Simulation summary

MS-PBEl predicts that the (11-20) facet of PtKO6I (P312) (d_slab = 10.4 Å) has an electron affinity (EA) of 5.08 eV.
HSEsol gives the (001) facet of perovskite calcium titanium oxide (Pnma) (d_slab = 5.3 Å) an electron affinity (EA) of 2.55 eV.
DFT (PBEsol) gives the (11-20) facet of Zn3Hg2Se2Te3 (R3m) (d_slab = 8.6 Å) an electron affinity (EA) of 4.25 eV.
hybrid DFT (HSE06) predicts that the (11-20) facet of Zn2YbAs2 (P-3m1) (d_slab = 4.1 Å) has an electron affinity (EA) of 2.90 eV.
r2SCAN+D3(BJ) predicts that the (0001) facet of RbFr2Sb (P6_3/mmc) (d_slab = 12.0 Å) has an electron affinity (EA) of 1.48 eV.
rVV10 predicts that a sheet of Li2ReBr6 (P-31m) (1 layer) (remark: not the ground state) has an electron affinity (EA) of 5.32 eV.
TASK predicts that the (010) facet of FeSeS (P2_1/c) (d_slab = 8.3 Å) has an electron affinity (EA) of 4.13 eV.
WC predicts that the (010) facet of SiGe (Cm) (H-terminated 5.9 Å slab) has an electron affinity (EA) of 3.15 eV.
HISS gives a neutral Se vacancy (site 2 of 3) in a sheet of HfSnSSe3 (24-atom cell) (remark: doubtful) an electron affinity (EA) of 4.84 eV.
DFT (LDA) predicts that the (001) surface of CdGeO3 perovskite (Pnma) (10.5 Å film) has an electron affinity (EA) of 5.88 eV.
DFT (r2SCAN) gives the (100) surface of Cs2PtHgBr6 (I4/mmm) (11.7 Å film) an electron affinity (EA) of 4.53 eV.
r2SCAN+rVV10 predicts that a two-dimensional structure of Mo2WS3Te3 (Cm) (1-layer-thick film) (remark: doubtful) has an electron affinity (EA) of 4.85 eV.
hybrid DFT (HSE06) gives the (110) facet of KRb4I5 (I4/mmm) (d_slab = 14.5 Å) an electron affinity (EA) of 1.46 eV.
hybrid DFT (HSE06) gives the (001) surface of TiMnO4 (P2/c) (7.3 Å film) (remark: not the ground state) an electron affinity (EA) of 5.72 eV.
DFT (PBEsol) gives the (001) surface of BaBiBO4 (C2/m) (12.8 Å film) an electron affinity (EA) of 2.07 eV.
DFT (PBEsol) predicts that the (010) facet of Ga5PAs3Sb (Cm) (d_slab = 4.0 Å) has an electron affinity (EA) of 3.73 eV.
AM05 gives a (10-10) film of LiLaAg2P2 (about 15 Å thick (on the ordered crystal's own axes)) an electron affinity (EA) of 4.34 eV.
rVV10 gives a two-dimensional structure of Pb2CaO2Cl2 (C2/m) (2-layer stack) an electron affinity (EA) of 3.58 eV.
DFT (PBEsol) gives a two-dimensional structure of Ta2MnF12 an electron affinity (EA) of 4.28 eV.
DFT (r2SCAN) gives the (100) facet of Ga5PAs4 (Imm2) (d_slab = 7.9 Å) an electron affinity (EA) of 3.93 eV.
hybrid DFT (HSE06) gives the (010) facet of AlIn4P4Sb (Imm2) (d_slab = 8.4 Å) an electron affinity (EA) of 3.79 eV.
SCAN predicts that the (110) surface of RbAuC2 (P4/mmm) (9.5 Å film) has an electron affinity (EA) of 2.68 eV.
DFT (LDA) gives the (010) facet of In3BiSe6 (P2_1/m) (d_slab = 6.2 Å) an electron affinity (EA) of 4.96 eV.
HISS gives the (110) facet of BeSr3N2O (P4/mmm) (d_slab = 13.2 Å) an electron affinity (EA) of 1.35 eV.
DFT (PBEsol) predicts that a (11-20)-cut slab of CrMgRbBr6 (thickness ≈ 10 Å, I substituted for the outermost Br) has an electron affinity (EA) of 5.46 eV.
DFT (r2SCAN) predicts that the (010) facet of LaCO (C2/m) (d_slab = 5.9 Å) has an electron affinity (EA) of 1.32 eV.
HSE03 predicts that the (100) facet of Cd2MgSSe2 (Cmc2_1) (d_slab = 6.3 Å) has an electron affinity (EA) of 3.68 eV.
TASK gives a two-dimensional structure of GeSb2Te4 (GST124) (Pbam) (2-layer stack) an electron affinity (EA) of 3.43 eV.
HISS predicts that the (11-20) surface of InAl2PSb2 (P3m1) (4.3 Å film) (remark: doubtful: this k-mesh is coarse for a metal) has an electron affinity (EA) of 3.51 eV.
DFT (r2SCAN) predicts that the (010) surface of Sr2ZrSnO6 (P21/c) (5.8 Å film) has an electron affinity (EA) of 1.83 eV.
DFT (r2SCAN) predicts that a (110)-cut slab of PdBaS2 (film thickness ~11 Å) has an electron affinity (EA) of 2.80 eV.
r2SCAN+SOC predicts that a sheet of SnI2O6F2 (P21) (1 layer) has an electron affinity (EA) of 3.46 eV.